First-principles data

Crystal & Functional & Remark & Phonon heat capacity C$_{v}$(500 K) in the harmonic approximation [J/(g K)] & Phonon heat capacity C$_{v}$(600 K) in the harmonic approximation [J/(g K)] \\
\hline
amorphous La$_{0.6}$Zr$_{0.4}$O$_{1.457}$N$_{0.162}$ & r²SCAN+rVV10 & a learned potential made the glass & 0.415 & 0.425 \\